First-principles data

Task: estimate the DFT-PBE result for B2 PdAl in Pm-3m, #221.
Answer: volume 14.6 Å³ per atom

Task: estimate the SevenNet-l3i5 (machine-learned potential) result for BaSr2O3 in P-3m1, #164 (-2% uniaxial strain along [0001]).
Answer: volume 18.9 Å³ per atom